Simulation summary

We ran MACE-MPA-0 (machine-learned potential) on the tetragonal InNb3 (110) surface [P4/mmm, No. 123] (thickness t = 12.0 Å) and found that its surface energy is 1.59 J/m2.
When the orthorhombic Hg4CdS2Se3 (100) surface [Imm2, No. 44] (thickness t = 4.3 Å) is calculated with r2SCAN, the surface energy is 0.20 J/m2.